Task: estimate the PET-OMat-S (machine-learned potential) result for CuNi₃O (No. 221).
Answer: polycrystalline longitudinal sound velocity 4.237 km/s, S-wave velocity of the polycrystalline material 2.269 km/s and elastic Debye temperature θD 333.4 K

Q: What does DFT-PBEsol give for NiMn₂PdPt₂Fe₂ (No. 12)?
A: The polycrystalline longitudinal sound velocity is 4.799 km/s, the S-wave velocity of the polycrystalline material is 2.593 km/s and the elastic Debye temperature θD is 365.9 K.

Q: What does DFT-r2SCAN give for Mo₅Mn (No. 65) (remark: not the ground state)?
A: The polycrystalline longitudinal sound velocity is 6.065 km/s, the S-wave velocity of the polycrystalline material is 3.157 km/s and the elastic Debye temperature θD is 423.6 K.

Task: estimate the DFT-PBEsol result for Ti3Ir (P4/mmm).
Answer: polycrystalline longitudinal sound velocity 5.399 km/s, S-wave velocity of the polycrystalline material 2.710 km/s and elastic Debye temperature θD 366.5 K
Measurements on Ti3Ir (A15, Pm-3n) find a Debye temperature of 238 K.

Task: estimate the DFT-PBEsol result for Co₃Ta (No. 59).
Answer: polycrystalline longitudinal sound velocity 5.482 km/s, S-wave velocity of the polycrystalline material 2.938 km/s and elastic Debye temperature θD 430.4 K

Task: estimate the DFT-PBEsol result for ZnBr₃ (No. 5) (on the lattice of CdBr3) (remark: doubtful).
Answer: polycrystalline longitudinal sound velocity 1.226 km/s, S-wave velocity of the polycrystalline material 0.850 km/s and elastic Debye temperature θD 83.97 K

Task: estimate the PET-MAD-S 1.6 (machine-learned potential) result for AlIn₄P₃SbAs (No. 9) (P1 order with 100% unlike pairs).
Answer: polycrystalline longitudinal sound velocity 4.531 km/s, S-wave velocity of the polycrystalline material 2.460 km/s and elastic Debye temperature θD 273.2 K

Task: estimate the PET-OMat-S (machine-learned potential) result for RhRb₃H₆ (No. 225).
Answer: polycrystalline longitudinal sound velocity 3.291 km/s, S-wave velocity of the polycrystalline material 1.916 km/s and elastic Debye temperature θD 246.3 K

Task: estimate the HSE12s result for InFeRuV (No. 216).
Answer: polycrystalline longitudinal sound velocity 6.122 km/s, S-wave velocity of the polycrystalline material 3.401 km/s and elastic Debye temperature θD 468.8 K

Q: What does MACE-MPA-0 (machine-learned potential) give for pyrochlore Pb2Ta2O7 (Fd-3m)?
A: The polycrystalline longitudinal sound velocity is 5.408 km/s, the S-wave velocity of the polycrystalline material is 2.887 km/s and the elastic Debye temperature θD is 395.3 K.

Task: estimate the MACE-MPA-0 (machine-learned potential) result for NaScTa2O6 (Fm-3m).
Answer: polycrystalline longitudinal sound velocity 6.467 km/s, S-wave velocity of the polycrystalline material 2.979 km/s and elastic Debye temperature θD 428.9 K

Task: estimate the PET-OMAD-S (machine-learned potential) result for cubic perovskite NbBaO₃ (at 2 GPa).
Answer: polycrystalline longitudinal sound velocity 6.717 km/s, S-wave velocity of the polycrystalline material 3.687 km/s and elastic Debye temperature θD 514.7 K

Task: estimate the DFT-PBEsol result for Ir₃CoMn₄ (No. 139).
Answer: polycrystalline longitudinal sound velocity 5.178 km/s, S-wave velocity of the polycrystalline material 2.656 km/s and elastic Debye temperature θD 377.0 K

Task: estimate the MACE-MPA-0 (machine-learned potential) result for Ru₇Ag (No. 225).
Answer: polycrystalline longitudinal sound velocity 6.322 km/s, S-wave velocity of the polycrystalline material 3.526 km/s and elastic Debye temperature θD 482.2 K

Q: What does PET-OMat-S (machine-learned potential) give for ZnRh₇ (No. 225)?
A: The polycrystalline longitudinal sound velocity is 5.753 km/s, the S-wave velocity of the polycrystalline material is 3.199 km/s and the elastic Debye temperature θD is 440.1 K.

Q: What does EAM (force field) give for L12-ordered AgCu₃?
A: The polycrystalline longitudinal sound velocity is 3.827 km/s, the S-wave velocity of the polycrystalline material is 1.481 km/s and the elastic Debye temperature θD is 209.7 K.